Simulation summary

Q: What does r2SCAN+rVV10 give for C28H26Mn2N4O10 (P-1)?
A: The magnetic moment per atom is 0.07 μB/atom.

Task: estimate the DFT-r2SCAN result for Ca2LaSbO6 (P21/c).
Answer: bulk elastic modulus 131 GPa